With r²SCAN ΔSCF on r²SCAN+rVV10 geometries, we obtain for a surface N atom (bonded to 2 H and Si, and to W of the adsorbate; level with the adsorbate-free surface's top heavy atom) beside intact adsorbed WF6 on amorphous Si3N4 surface with 4.3 NH2 and 4.3 NH groups per nm² (adsorbate coverage of 0.86 per nm²) (remark: its lab check passed, but had no case like this; one small patch, and a learned potential made the glass; the surface is metastable, as it has a lower form; partly dissociated, with a bond stretched by over 18%) a N 1s BE (vs. E_vac of the adsorbate-free surface, one-point calibration to experiment) of 403.58 eV, a N 1s binding energy shift relative to the substrate peak of 2.56 eV, an initial-state component of the N 1s binding energy shift with respect to the substrate line of 2.07 eV and a ΔBE_final(N 1s) vs. substrate peak of 0.49 eV.